Simulation summary

With r²SCAN, we obtain for CrTiGe in P-62m (non-spin-polarized) a shear modulus of elasticity of 59 GPa and a Young's modulus of 158 GPa. Calculations on Pa2CaAs4 in I-42d with r²SCAN yield a magnetization M of 0.0 Bohr magnetons per atom. Calculations on Cr3TeBr7 in P3m1 with r²SCAN+U (remark: the magnetic order is undecided) yield a site magnetic moment (max.) of 3.07 Bohr magnetons, a saturation magnetic polarisation J_s of 0.00 T and an energy change from FM to the most stable non-FM ordering of 0.0 meV per magnetic atom. Calculations on AlNiMn2 in P4/mmm with r²SCAN+rVV10 (remark: the magnetic order is undecided) yield a site magnetic moment (max.) of 3.69 Bohr magnetons, a saturation magnetic polarisation J_s of 0.54 T, an unsigned degree of spin polarisation at E_F of 18 % and an energy change from FM to the most stable non-FM ordering of -93 meV per magnetic atom.